Simulation summary

Crystal, Symmetry, Case, Functional, Magnetic moment per atom [μB/atom]
Na3HoCl6, P21/c, "(001) surface, 5.0 Å film", mTASK, 0.40